Computed values

Calculations on Hf2SiN4 (P-3m1) with SevenNet-0 (machine-learned potential) (remark: doubtful: the cell is unstable against strain in DFT) yield a bulk modulus B0 of 167 GPa.

Calculations on Zr2TaNb5S12 (P1) with DFT-PBEsol yield a θD from the mean sound velocity of 359.7 K.

With rev-vdW-DF2, we obtain for PtTeCl₂ (P2₁/m) (remark: doubtful: it relaxed to a cell whose proportions differ from the given one's by over 8%) a calculated E_gap of 1.12 eV.

With hybrid DFT (HSE06), we obtain for Sc2PN (P4/mmm) (at 4.5 GPa) an atomic volume of 14.7 Å³/atom.